DFT (r2SCAN) run on Al on Zr's site in a stack of amorphous ZrO2 between TiN(001) electrodes with 5.2 more O per nm², 2.5 Å from the electrode's outer plane at interface 1, at a site bonded to 1 N + 6 O, 8.6×10¹³ per cm² (remark: one site in one model; includes a wider rearrangement of the stack; only its sign was checked against measurements) finished: electron Schottky barrier shift (positive if the effective work function rises) = 0.17 eV
LAK run on interstitial carbon in an amorphous HfO2–amorphous SiO2 dielectric stack between TiN(001) electrodes, O-rich by 1.7 atoms per nm², in the electrode's outer plane at interface 1 (with the amorphous HfO2), 8.6×10¹³ per cm² (remark: one site in one model; includes a wider rearrangement of the stack; only its sign was checked against measurements) finished: electron Schottky barrier shift (positive if the effective work function rises) = -0.01 eV
DFT (r2SCAN) run on Ge on Al's site in a stack of amorphous Al2O3 between Mo(110) electrodes with 6.2 more O per nm², 2.4 Å from the electrode's outer plane at interface 1, at a site bonded to 5 O, 8.9×10¹³ per cm² (remark: one site in one model; includes a wider rearrangement of the stack; only its sign was checked against measurements) finished: electron Schottky barrier shift (positive if the effective work function rises) = -0.10 eV
LAK run on TiN(001)/a-HfO2/TiN(001) stack with an interstitial Cl, 2.3 Å from the electrode's outer plane at interface 1, 8.6×10¹³ per cm² (remark: one site in one model; the defect moves or rebonds away from this site; includes a wider rearrangement of the stack; only its sign was checked against measurements) finished: electron Schottky barrier shift (positive if the effective work function rises) = 0.08 eV
LAK run on Hf on Mo's site in a stack of monoclinic HfO2(010) between Mo(110) electrodes with 5.6 more O per nm², in the electrode's outer plane at interface 1, at a site bonded to 9 Mo + 2 O, 9.4×10¹³ per cm² (remark: one site in one model; only its sign was checked against measurements) finished: electron Schottky barrier shift (positive if the effective work function rises) = 0.00 eV